compound  space group  system  method  remark  substitution energy [eV]
cubic InP  F4̄3m, #216  Pd on the In site (Pd_In), 1 in every 16 substituted  MS-B86bl  doubtful: it includes the strain energy of another functional's geometry  1.79
hexagonal LiO  P6₃/mmc, #194  K on the Li site (K_Li) (site 2 of 2), 1 in every 16 substituted  r2SCAN meta-GGA  doubtful  4.08
AlNi₄Y₂Si₃  C222, #21  Ge on the Si site (Ge_Si) (4-fold site), 1 in every 9 substituted  HSE06 hybrid DFT  -  0.24
CsB₃H₃  Fm3̄m, #225  Si on the B site (Si_B), 1 in every 24 substituted  TM  doubtful: it includes the strain energy of another functional's geometry  3.53